| Crystal | Space group | Method | Shear modulus [GPa] | Tensile modulus [GPa] |
|---|---|---|---|---|
| cubic Sc₆Al₂N | Fm3̄m | r²SCAN | 55 | 134 |